DFT results

Crystal; System; Theory; Remark; Eckart tunnelling factor κ at 100 °C for the highest TS; Eckart tunnelling factor κ at 200 °C for the highest TS; Eckart tunnelling factor κ at 300 °C for the highest TS; Eckart tunnelling factor κ at 400 °C for the highest TS
gas-phase formation of MoCl4I and SiH2ClI from MoCl5 and SiH2I2 via ligand exchange; -; ωB97M-V//ωB97X-D3(BJ); -; 1; 1; 1; 1
reaction ScCl3(g) + Si2H6(g) → Sc(SiH3)Cl2(g) + SiH3Cl(g); -; ωB97M-V//ωB97X-D3(BJ); -; 1; 1; 1; 1
gas-phase formation of Ti(NH2NH)Br3 and HBr from TiBr4 and N2H4 by protonolysis; -; ωB97M-V//ωB97X-D3(BJ); -; 1; 1; 1; 1
gas-phase reaction HfCpCl3 + Si(OOH)(OSiH3)3 → Hf(OOSi(OSiH3)3)CpCl2 + HCl; "second reactant: a molecular model of a hydroperoxide; surface modeled: silica"; ωB97M-V//ωB97X-D3(BJ); another of the model's groups binds in the highest saddle, which may lie too low; 1; 1; 1; 1